First-principles data

GGA-PBEsol gives Mg7BeC16 [Cm, monoclinic] (closely spaced dopants) an E_int of the pair (< 0 for attraction) of -0.528 eV. PBEsol+DMFT predicts that Sc_Ni in LaNiO3 [R-3c, rhombohedral] (sublattice concentration 1/8) has a maximum dynamically screened moment of a d shell in the paramagnetic state of 1.141 μ_B and a maximum instantaneous local moment of a d shell of 1.550 μ_B.